crystal  symmetry  functional  density [g cm⁻³]  energy above the convex hull of competing phases [meV/atom]  atomisation energy per atom [eV atom⁻¹]  density of states at the Fermi level [per eV per atom]
TaTi₂N₂  C2/m, no. 12  r2SCAN meta-GGA  8.82  11  6.94  0.42